Computed values

According to r²SCAN-D4//ωB97X-D3(BJ), gaseous AgMe (name: methylsilver) (remark: not checked against measurements) has a vertical ionization energy of 8.50 eV, an adiabatic ionization energy of 8.26 eV, a vertical electron affinity of 0.52 eV, an adiabatic electron affinity of 0.58 eV and an anion vertical detachment energy of 0.60 eV. At the r²SCAN-D4//ωB97X-D3(BJ) level, gaseous W(CO)3(N2) (name: tricarbonyl(dinitrogen)tungsten) (remark: not checked against measurements) shows a vertical ionization energy of 8.20 eV, an adiabatic ionization energy of 8.22 eV, a vertical electron affinity of 1.82 eV, an adiabatic electron affinity of 1.99 eV and an anion vertical detachment energy of 2.34 eV. At the r²SCAN on r²SCAN+rVV10 geometries level, a C atom (bonded to H, 2 C and Hf; one of 5 alike) of intact adsorbed HfCp(NMe2)3 on adsorbate-free Rh (111) facet (coverage 1.01 per nm²) (remark: the hole is probably overscreened in this small cell; a charge-transfer final state, so the main line may lie higher) shows a Bader charge of C (with the core hole, counting its charge) of -1.29 e and an adsorbate's gain of Bader electrons with the core hole (which overstates the charge transfer) of 0.79. According to DD-r²SCAN, a pair made of an aluminum vacancy defect and an oxygen vacancy defect (Vac_{Al}–Vac_{O}) in rhombohedral AlLaO₃ (in its lowest form at each charge) (remark: rough, as the host's stress is far from linear; the supercell may bias an open shell's anisotropy; not checked against measurements) has a slope of the formation energy with tensile biaxial strain in the (001) plane (charge -2, Fermi level at the valence band top) of -92 meV/%, a slope of the formation energy with tensile strain under uniaxial stress along [100] (charge -2, Fermi level at the valence band top, minimum over orientations) of -82 meV/% and a slope of the formation energy with tensile strain under uniaxial stress along [100] (charge -2, Fermi level at the valence band top, maximum over orientations) of 10 meV/%. According to LAK on r²SCAN geometries, Ge (Fd-3m) with P on 1.85% of the Ge sites (8.1×10²⁰ cm⁻³) (periodic array of neutral dopants, at the undoped r2SCAN lattice, no spin-orbit coupling, conduction band edge taken at L) (remark: the same calculation in HSE06 missed its lab check) has a computed change in the band gap (undoped host with as many electrons in jellium) of -0.008 eV. At the RPBE on rescaled r²SCAN geometries level, O migration by the interstitial mechanism in TiAl in P4/mmm (remark: not checked against measurements; run without spin, though r2SCAN would give the crystal moments; a lower path may have been missed; reaching this path from the most stable site may cost more) shows a migration barrier for diffusion within the (001) plane (without zero-point energy) of 1.18 eV and a migration barrier for diffusion within the (001) plane (with zero-point energy from r2SCAN) of 1.15 eV. At the hybrid DFT (HSE06) level, vacant N site near the junction of Si₃N₄ with the (001) surface of Si (3.7 Å into the amorphous Si3N4 from interface 1, at a site bonded to 3 Si) (remark: one site in one model; this method missed its lab check; includes rebonding) shows a mass-weighted displacement ΔQ between the charge states (+1/0) of 6.0 amu^½ Å. According to LAK, Si replacing Ti in the TiN(001) / a-HfO₂ / TiN(001) stack with 5.2 O atoms per nm² in excess (0.9 Å from the electrode's outer plane at interface 1, at a site bonded to 5 N + 1 O, 8.6×10¹³ per cm²) (remark: one site in one model; the defect moves or rebonds away from this site; includes another atom's leaving its site; not checked against measurements) has a formation energy at the electrode's Fermi level (against Si and hcp Ti) of 1.18 eV.